DFT results

When the lithium zinc germanide Li7Zn5Ge3 [P-43m, #215] is calculated with r2SCAN, the V/N is 14.8 Å³ per atom.
We ran r2SCAN on KY(CN2)2 [R-3m, #166] and found that its magnetic moment is 0.00 μB/atom.